[HSE06] cubic BAs, Rh substituting for B: r_min(Rh–As), charge state q = -1 = 2.26 Å, displacement of Rh from the lattice site in charge state -1 = 0.28 Å